Calculations on trigonal TiSi3NbC5 (P3m1) with GGA-PBEsol yield a volume per atom of 12 Å^3/atom.
With vdW-DF-cx, we obtain for orthorhombic PtAu4 (Immm) a volume per atom of 17 Å^3/atom.
Calculations on monoclinic AlAg2Cu5 (C2/m) with EAM (force field) yield a volume per atom of 14 Å^3/atom.
Calculations on hexagonal NbPtIn (P-62m) with GGA-PBEsol yield a volume per atom of 17 Å^3/atom.
Calculations on AlInBi4Se8 (P2/m) (-2% uniaxial strain along [100]) with r²SCAN yield a volume per atom of 28 Å^3/atom.
Calculations on tetragonal Rh3IrAl4 (P4/mmm) (at 10 GPa) with GGA-PBEsol yield a volume per atom of 13 Å^3/atom.
With HSE, we obtain for tetragonal La2Zn5Al3 (P-4m2) (at 4.5 GPa) a volume per atom of 19 Å^3/atom.
With HSE, we obtain for Ni6Al5Sn (Cmmm) a volume per atom of 12 Å^3/atom.